- tetragonal ordered BaHf₀.₅Zr₀.₅O₃ (space group P4/mmm), (001) in-plane biaxial strain of -1.6%: r²SCAN lowest optical phonon at the zone centre (negative if imaginary) 39.99 cm⁻¹
- Mo2RhAl (space group Pmmm): HSE06 theoretical band gap 0.00 eV
- trigonal ZrMo₂Se₈ (space group P3̄m1): HSE06+D3(BJ) formation energy -0.24 eV per atom
- Y2PdAg (space group P4/mmm): r²SCAN volume 22.6 Å³ per atom
- Ba2PtCuSb2 (space group Amm2): PBEsol volume 28.6 Å³ per atom
- hexagonal LiSr₂AgAs₂ (space group P6̄m2): MACE-MPA-0 (machine-learned potential) volume 24.6 Å³ per atom
- cubic ordered Ba₀.₇₅Sr₀.₂₅O (space group Pm3̄m), strained +4.5% in shear between [110] and [001]: PBEsol lowest optical phonon at the zone centre (negative if imaginary) -94.70 cm⁻¹, mean electronic relative permittivity 4.203, long-wavelength refractive index (mean over directions) 2.050
- orthorhombic Y₂C (space group Cmcm): MACE-MPA-0 (machine-learned potential) energy relative to the R-3m structure 51.25 meV/atom
- triclinic In₂Si₄O₁₁ (space group P1̄): MACE-MPA-0+D3(BJ) (machine-learned potential) lowest optical phonon at the zone centre (negative if imaginary) -228.9 cm⁻¹
- orthorhombic VTaP₂ (space group Pmc2₁): N12 formation energy -0.98 eV per atom
- tetragonal ordered Hg₀.₂Zn₀.₈Te₀.₈S₀.₂ (space group I4̄): r²SCAN mean electron effective mass 0.10 electron masses
- orthorhombic CaSn₂Te₃ (space group Immm): PET-OMat-S (machine-learned potential) bulk modulus 39 GPa